Simulation summary

Formula & System & Functional & Remark & O 1s binding energy shift in the initial-state approximation, relative to the O mean in the pristine film [eV] & Initial-state ΔBE(O 1s) vs. the same atom without the defect [eV] \\
\hline
InGaZnO4 (amorphous, low density, 5.53 g/cm³) & O atom (bonded to 2 In and 1 Ga; 2.64 Å from the defect) at interstitial H (charge -1; as H on metal; nearest metals Zn at 1.7 Å, In at 1.9 Å, Zn at 2.9 Å, In at 2.9 Å and In at 3.4 Å) & r2SCAN meta-GGA & not checked against measurements; a learned potential made the glass; usually not the lowest form at this charge; without the cell's charged background, about 0.2 eV higher per unit of positive charge; with the core hole its sign may differ & 0.11 & -0.17 \\